- O interstitial in low-density amorphous InGaZnO$_{4}$ (5.53 g/cm³), E$_{F}$ = E$_{CBM}$, μ = ½E(O$_{2}$): HISS (remark: a learned potential made the glass; not checked against measurements, and a related check on crystals missed) SD of E$_{form}$ over sites (charge state 0) 0.28 eV, SD of E$_{form}$ over sites (charge state -2) 0.49 eV
- wurtzite ZnO [P63mc], Cu on Zn's site, charge +1, spin 1, about C1 symmetry, nucleus: O with 1 Cu at 1.91 Å and 3 Zn at 1.99 to 2.02 Å, 1.91 Å from the atom with the most spin: PBEsol on HSE06 geometries (remark: the sign means little, as η is near 1) electric quadrupole interaction constant eQV_zz/h of O-17 -1.03 MHz
- Sn-substituted Hf$_{0.5}$Zr$_{0.5}$O$_{2}$ with the tetragonal P42/nmc structure and an Sn cation fraction of 6.25%, coherent with the (111) plane of the polar phase at 0% biaxial strain, in its own most stable orientation, one SQS supercell (Hf$_{15}$Zr$_{15}$Sn$_{2}$O$_{64}$): r2SCAN+rVV10 O effective coordination number 3.2, mean bond length of oxygen atoms 2.135 Å
- 4H-silicon carbide, O$_{i}$, 4H polytype, charge -2, C3v symmetry, atom: the defect's O, with 4 Si as neighbours: r2SCAN (remark: further local modes may be missing) Einstein frequency along the stiffest axis (all other atoms fixed) 669 cm-1, ν̃_E (intermediate-stiffness axis, all other atoms fixed) 625 cm-1, lowest vibrational wavenumber from the single-atom partial Hessian (all other atoms frozen) 623 cm-1
- the reaction CH3C* → CH2C* + H* on Si-terminated tetragonal WSi2(112): harmonic transition-state theory on optB88-vdW//rev-vdW-DF2 (remark: the same calculation in rev-vdW-DF2 missed its lab check on barriers) log₁₀ of the forward rate constant k$_{f}$ (s⁻¹) at 200 °C 0.9, log₁₀ of the forward rate constant k$_{f}$ (s⁻¹) at 300 °C 3.0, log₁₀ of the forward rate constant k$_{f}$ (s⁻¹) at 400 °C 4.5
- a-InGaZnO (In:Ga:Zn = 3:2:1), O vacancy (charge +1; the missing O was bonded to 1 In and 2 Ga; nearest metals In at 2.1 Å, Ga at 2.2 Å, Ga at 2.4 Å, Ga at 3.2 Å and In at 3.8 Å): LAK on r2SCAN geometries (remark: not checked against measurements; a learned potential made the glass; this form is never the stable one in HSE06) root-mean-square width of the entire electron spin resonance spectrum arising from indium, gallium and hydrogen hyperfine interactions 131.8 mT, standard deviation of the full EPR spectrum due to In, Ga and H hyperfine splittings excluding the largest-contributing nucleus 10.9 mT, spin participation ratio (as a fraction of a cell of about 170 atoms) 0.025
- AlN(10-10), with one NH2 on each top Al and one H on each top N, after replacing 2.2 NH2 per nm² by Cl, 0.93 nm² cell: HSE06//r2SCAN+rVV10 change in vacuum level on surface modification, aligned to the potential in the slab interior 0.90 eV
- dissociative electron attachment to gas-phase Co(CO)(NO)(N$_{2}$) forming NO⁻ and Co(CO)(N$_{2}$): r2SCAN-D4//ωB97X-D3(BJ) (remark: not checked against measurements; the double hybrid and the other functionals disagree) reaction threshold energy from thermochemistry at 0 K 1.91 eV